Simulation summary

We ran HSE06 on Ta2MnAu9 (P4/mmm) and found that its DOS within ~0.4 eV of E_F is 0.468 states/eV per atom, its spin polarisation near the Fermi level is -5.43 % and its largest single-site spin moment (m_max) is 4.710 μB.

When hexagonal diamond Si (P63/mmc) (+1.5% shear strain between [0001] and [1-100]) is calculated with LDA (remark: doubtful: the gap is so narrow that the bands may be inverted), the direction-averaged hole mass m_h (harmonic mean) is 0.266 m0. In experiments on unstrained Si (phase not stated), the hole mass is 0.16 m_e (lowest hole mass).

We ran revTPSS on TaRuGe (P-6m2) and found that its volume per atom is 15.1 Å3/atom.

When TlMnF6 (R-3) is calculated with r2SCAN, the magnetization M is 0.48 μB/atom.

We ran HSE06+D3(BJ) on Al3Se2S (P3m1) (3 GPa) and found that its volume per atom is 21.2 Å3/atom.

When Ga3BP4 (I-42m) (ordered I-42m structure) is calculated with r2SCAN, the formation energy from the elements is -0.40 eV atom⁻¹.

When Pb2CaB6O12 (R-3) (-2.25% (0001) biaxial strain) is calculated with HSE06+BSE, the binding energy of the first direct exciton is 0.826 eV and the RI at 589 nm (incl. excitons) is 1.996.

We ran r2SCAN+rVV10 on Re2MoSe4Te2 (P3m1) and found that its theoretical E_gap is 0.00 eV.